Calculated properties

Within SevenNet-l3i5 (machine-learned potential), a neutral Fe vacancy in HfFe4Al in F-43m (24-atom cell, from the pure elements) is found to have a formation enthalpy of 1.4 eV.

The neutral rhodium vacancy in ScRh2NiB (scandium rhodium nickel boride) in P4/mmm (30 atoms per supercell, pure elements as reference) was studied in r²SCAN, where its formation enthalpy equals 1.9 eV.

The neutral magnesium vacancy in B2 Mg1 S4 in I4/m (56 atoms per supercell, pure elements as reference) was studied in GGA-PBEsol, where its formation enthalpy equals 4.2 eV.

Within DFT-LDA, a neutral O vacancy (site 6 of 6) in SnTaNbO6 in Cm (27-atom cell, from the pure elements) (remark: doubtful: it includes the strain energy of another functional's geometry) is found to have a formation enthalpy of 5.6 eV.